crystal & symmetry & system & functional & remark & result \\
\hline
GaAl$_2$As$_3$ & I-4m2 & +2.4% biaxial strain parallel to (110) & r2SCAN & - & lowest optical phonon frequency at Γ (imaginary shown as negative) 81.46 cm⁻¹; average κ$_L$ at room temperature 39.84 W/mK; κ$_{lat}$ ⊥ c at room temperature 44.15 W/mK; orientation-averaged phonon thermal conductivity at room temperature for isotopically pure material 40.44 W/mK \\
Ba$_3$SrCd$_2$S$_6$ & Cm & - & PBEsol & without LO-TO splitting & highest-frequency Γ mode without LO–TO splitting 269 cm⁻¹ \\
NbNiSi & Imma & - & PBEsol & - & lowest optical phonon frequency at Γ (imaginary shown as negative) 139.4 cm⁻¹; λ 0.239; electron MFP at room temperature 6.362 nm \\
TiPd2 & I4/mmm & -2% uniaxial strain along [001] & TPSS & - & volume per atom 15.1 Å^3/atom \\